First-principles data

- LiNiPO4·3H2O [P3], compare: mixture: LDA against the same mixture LDA decomposition energy (compound minus competing-phase mixture) 29 meV/atom
- BaZnCO$_3$F$_2$ [P6$_3$/m], nonmagnetic calculation: r2SCAN+rVV10 theoretical density 5.10 g/cc, cohesive energy 5.37 eV per atom